DFT results

- Sr₂Au₃Zn₄Al (space group C222): optB88-vdW DOS near E_F (about ±0.4 eV) 0.437 states/eV per atom
- Zn5IrPd10 (space group Immm): BEEF-vdW DOS near E_F (about ±0.4 eV) 0.770 states/eV per atom
- MgGa₂ (space group I4/mmm): r2SCAN+D4 DOS near E_F (about ±0.4 eV) 0.362 states/eV per atom
- Ag₇Cu₂In₃ (space group Pm): r2SCAN DOS near E_F (about ±0.4 eV) 0.282 states/eV per atom
- Y₅Ni₂As (space group Fmmm), neutral Y-site vacancy (V_Y) (3-fold site), 32-atom supercell: LDA DOS near E_F (about ±0.4 eV) 0.907 states/eV per atom
- Hf₄InBi (space group Cmmm): vdW-DF-C09 DOS near E_F (about ±0.4 eV) 0.706 states/eV per atom
- YbCu₂ (space group P6₃/mmc), neutral Cu-site vacancy (V_Cu) (site 1 of 2), 36-atom supercell: r2SCAN (remark: doubtful: the average over energy may be far from the value at the Fermi level itself, and can even change the other way) DOS near E_F (about ±0.4 eV) 2.896 states/eV per atom
- LaPd2GeSb (space group Cmme), Pb substituting for Ge, 1 in 6: r2SCAN DOS near E_F (about ±0.4 eV) 0.422 states/eV per atom
- SrMg₂Rh₂ (space group P4/mbm), neutral Sr-on-Mg antisite defect (Sr_Mg), 30-atom supercell: rev-vdW-DF2 DOS near E_F (about ±0.4 eV) 0.458 states/eV per atom
- U2Ni2In (space group P4/mbm): r2SCAN DOS near E_F (about ±0.4 eV) 1.282 states/eV per atom, largest local spin magnetic moment μ_spin 1.949 μB
- Nb₃V₄Sn₂ (space group P3̄m1): SOGGA DOS near E_F (about ±0.4 eV) 1.061 states/eV per atom
- BaPt2Zn4 (space group P42/mnm): OFR2 DOS near E_F (about ±0.4 eV) 0.298 states/eV per atom
- SrCaNiZn (space group R3m), neutral Zn-site vacancy (V_Zn), 28-atom supercell: r2SCAN DOS near E_F (about ±0.4 eV) 0.643 states/eV per atom
- AuSn₃Sb₂ (space group I4/mmm), neutral Sb-site vacancy (V_Sb), 30-atom supercell: r2SCAN DOS near E_F (about ±0.4 eV) 0.432 states/eV per atom
- ZrTiMoCu (space group F-43m), neutral Cu-on-Zr antisite, 32-atom cell: r2SCAN+rVV10 DOS near E_F (about ±0.4 eV) 0.738 states/eV per atom
- CaScSb (space group P4/nmm): GAM DOS near E_F (about ±0.4 eV) 0.981 states/eV per atom
- Ti₈AlC₄ (space group I4/m), neutral Ti-site vacancy (V_Ti) (site 1 of 2), 26-atom supercell: PBEsol DOS near E_F (about ±0.4 eV) 0.678 states/eV per atom
- PdSnF6 (space group R-3), In substituting for Sn, 1 in 4: PBEsol DOS near E_F (about ±0.4 eV) 0.511 states/eV per atom
- La₂AgCu₃As₄ (space group P4̄m2), neutral La-site vacancy (V_La), 30-atom supercell: EV93 DOS near E_F (about ±0.4 eV) 0.289 states/eV per atom
- Au₂AgSn (space group P4/mmm), Pt at the Ag position (Pt_Ag), 1/8 substitution: HSEsol DOS near E_F (about ±0.4 eV) 0.248 states/eV per atom
- PtNi₂Cu₄ (space group R3m): PBEsol DOS near E_F (about ±0.4 eV) 0.828 states/eV per atom, largest local spin magnetic moment μ_spin 0.173 μB
- SrIrIn6 (space group Pmma): HISS DOS near E_F (about ±0.4 eV) 0.237 states/eV per atom
- Pd13Te3 (space group Fd-3m), Ni substituting for Pd (next to 1 Te), 1 in 26: vdW-DF2 DOS near E_F (about ±0.4 eV) 0.628 states/eV per atom
- Pd₁₂CuSn₃ (space group P4/mmm): HSEsol DOS near E_F (about ±0.4 eV) 0.472 states/eV per atom
- Y₂ZnAl (space group Fm3̄m), Ag at the Zn position (Ag_Zn), 1/8 substitution: HSE12 DOS near E_F (about ±0.4 eV) 0.437 states/eV per atom
- C54 titanium disilicide, Cd at the Si position (Cd_Si), 25% Cd doping: LDA DOS near E_F (about ±0.4 eV) 0.740 states/eV per atom
- Ba₃Hf₂BiO₉ (space group P3̄): PBEsol (remark: doubtful: the average over energy may be far from the value at the Fermi level itself, and can even change the other way) DOS near E_F (about ±0.4 eV) 0.180 states/eV per atom
- TaNb₂MoS₈ (space group Pmm2), neutral interstitial Nb (Nbᵢ), 24-atom supercell: GFN1-xTB (tight binding) DOS near E_F (about ±0.4 eV) 0.664 states/eV per atom
- LaRh₆Se₈ (space group R3̄), B at the Se position (B_Se) (3-fold site), 1/16 substitution: optB88-vdW DOS near E_F (about ±0.4 eV) 0.497 states/eV per atom
- SrCa₂Pt₈Pd (space group C2/m), neutral Pd-on-Pt antisite defect (Pd_Pt) (7-fold site), 36-atom supercell: optB88-vdW DOS near E_F (about ±0.4 eV) 0.615 states/eV per atom
- Pd₁₃Au₃ (space group Amm2), Li at the Pd position (Li_Pd) (site 1 of 7), 1/26 substitution: BEEF-vdW DOS near E_F (about ±0.4 eV) 1.394 states/eV per atom
- Ca₃Cu₂Zn₂Sb₄ (space group P3̄m1), Li at the Zn position (Li_Zn), 1/6 substitution: rev-vdW-DF2 DOS near E_F (about ±0.4 eV) 0.145 states/eV per atom